{"compound": "TiFeP", "space_group": "P-62m", "method": "r2SCAN", "formation energy [eV/atom]": -1.0}